Simulation summary

| crystal | system | functional | remark | result |
|---|---|---|---|---|
| Al(N(CH3)2)3Cl on Al/Sc-terminated Al3Sc(111) | - | RPBE//rev-vdW-DF2 | the same calculation in rev-vdW-DF2 missed its lab check | formation energy relative to Al(s), CH4(g), NH3(g), HCl(g) and H2(g) 5.11 eV |
| N2 interstitial in amorphous In2O3 | site: beside a void, form at q = 0: N2 molecule, metal bonds: none on either N, EC − EF = 0 eV, reference: N2(g) | HSE06 hybrid DFT | a learned potential made the glass; not checked against measurements; without dispersion; one site in one model | formation energy of the defect in the 0 charge state 1.41 eV |
| CHNC adsorbed on the Rh(111) surface | - | optB88-vdW//rev-vdW-DF2 | the same calculation in rev-vdW-DF2 missed its lab check | formation energy referenced to gas-phase CH4, NH3 and H2 3.56 eV |
| Ru(tmm) adsorbed on Ru/Si-terminated CsCl-type RuSi(110) | tmm: trimethylenemethane | RPBE//rev-vdW-DF2 | the same calculation in rev-vdW-DF2 missed its lab check | formation energy with Ru(s), CH4(g) and H2(g) as reference states 5.71 eV |
| ring-C6 adsorbed on Mo(321) | ring-C6: a ring of bare carbon atoms | RPBE//rev-vdW-DF2 | the same calculation in rev-vdW-DF2 missed its lab check | energy of formation from CH4(g) and H2(g) 10.23 eV |
| cyclo[C(C(CH2)(CH3))CH(O)CHC(CH2)CHCH]/Ru(0001) adsorption system | - | r2SCAN+rVV10//rev-vdW-DF2 | the same calculation in rev-vdW-DF2 missed its lab check | formation energy referenced to gas-phase CH4, H2O and H2 7.96 eV |
| F on O's site in amorphous In-Ga oxide (In:Ga = 1:1) | at an O site originally bonded to Ga at 1.88 Å, Ga at 1.93 Å, In at 2.17 Å, Fermi level at the conduction band minimum, against ½F2 and ½O2 | HSE06 hybrid DFT | a learned potential made the glass; not checked against measurements; one site in one model; includes a lasting rearrangement of the glass | formation energy of the defect in the +1 charge state -1.15 eV; formation energy of the defect in the -1 charge state 1.13 eV |
| F interstitial in amorphous In-Ga-O (In:Ga = 2:1) | site where it relaxes to a fluoride ion in the -1 charge state, d(F–Ga) = 2.19 Å, d(F–In) = 2.25, 2.32 Å, EF = EC, μ_F = ½E(F2) | HSE06 hybrid DFT | a learned potential made the glass; not checked against measurements; one site in one model | formation energy of the defect in the -1 charge state -2.70 eV |
| CHCCCHCHC adsorbed on Al/Ir-terminated IrAl(110) | - | rev-vdW-DF2 | this method missed its lab check | energy of formation from CH4(g) and H2(g) 7.98 eV |
| an O vacancy near the interface of amorphous HfO2 on amorphous InGa3Zn2O8 | 5.0 Å into the amorphous InGa3Zn2O8 from interface 1, at a site bonded to 2 Ga + 1 Zn, Fermi level at the VBM of amorphous InGa3Zn2O8, against O2 molecules | HSE06 hybrid DFT | one site in one model; not checked against measurements | formation energy, charge state +1 1.18 eV; formation energy, charge state 0 3.70 eV |
| cyclo[CCCHCHCHCH] adsorbed on Mo/N-terminated β-Mo2N(001) | - | optB88-vdW//rev-vdW-DF2 | the same calculation in rev-vdW-DF2 missed its lab check | energy of formation from CH4(g) and H2(g) 5.10 eV |
| incorporated water (one molecule, as H2O or two hydroxyls) in low-density InGaZnO4 glass (ρ = 5.53 g·cm⁻³) | at a site beside a void where it rests at charge 0 as two hydroxyls, with O bonded to In at 2.11 Å, In at 2.16 Å, and O bonded to Ga at 1.89 Å, Zn at 2.02 Å, Fermi level at the conduction band minimum, against water vapour | DD-PBE0 | a learned potential made the glass; not checked against measurements, and a related check on crystals missed; without dispersion; one site in one model | formation energy of the defect in the 0 charge state -1.39 eV |